DFT results

## bare TiN(100), surface Ti atom (bonded to 5 N, and to Cl of the adsorbate; 0.1 Å below the adsorbate-free surface's top heavy atom) beside intact adsorbed AlMe2Cl, coverage 0.86 per nm²
r²SCAN+rVV10 results
shortest Ti–N bond length: 2.05 angstrom
Ti-N bond length (max): 2.21 angstrom
d(Ti–Cl_ads): 2.63 angstrom